Simulation summary

Within DFT (r2SCAN), the Sr3BaO4(310) surface in Pm-3m, No. 221 is found to have a surface formation energy of 0.71 J/m2. the ilmenite SnCdO3(0001) surface in R-3, No. 148 was studied in DFT (r2SCAN), where its surface formation energy equals 0.70 J/m2. Within r2SCAN+rVV10, the Te2BrCl(100) surface in C2/m, No. 12 is found to have a surface formation energy of 0.18 J/m2. the cubic BP(111) surface was studied in DFT (r2SCAN) (remark: may be polar), where its surface formation energy equals 2.73 J/m2. Within DFT (r2SCAN), the Zr2Hf3Sc(21-30) surface in P-62m, No. 189 is found to have a surface formation energy of 1.88 J/m2. Within DFT (r2SCAN), the (001) surface of Ho4GeSi3 in Pmm2 is found to have a surface formation energy of 1.11 J/m2. Within r2SCAN+rVV10, the WHfSi(102) surface in Pnma, No. 62 is found to have a surface formation energy of 3.11 J/m2. Within r2SCAN+rVV10, the TlScS2O8(10-12) surface in P-3m1, No. 164 is found to have a surface formation energy of 0.44 J/m2.